DFT results

| compound | system | theory | remark | smallest-magnitude principal value of the ⁹⁹Tc hyperfine tensor [MHz] | ⁹⁹Tc hyperfine A-tensor eigenvalue with the middle absolute value [MHz] | principal value of A(⁹⁹Tc) largest in magnitude [MHz] | core-polarization contribution to the ⁹⁹Tc isotropic hyperfine coupling [MHz] |
|---|---|---|---|---|---|---|---|
| β-silicon nitride | substitutional Tc impurity at the Si site, charge +1, spin 1, about Cs symmetry, nucleus: Tc with 4 N at 1.83 to 1.92 Å, part of the defect and with the most spin | HSE06 | transition-metal guests' couplings missed their lab check; the orbital term is left out, and may be large | -198 | -283 | -338 | -68.9 |